Computed values

With ωB97M-V/SMD//B3LYP-D4, we obtain for the aqueous cleavage of the Si-Si bond of SiF3-Si(SiH3)2GeH3 (a cluster model of SiGe) by F⁻ (3 further explicit waters, etchant at 1 mol/L, associative path) (remark: this method missed its lab check; the vibrations don't confirm a saddle) an electronic energy of the third transition state relative to the separated reactants (Si-Si breaks) of -62.4 kJ/mol.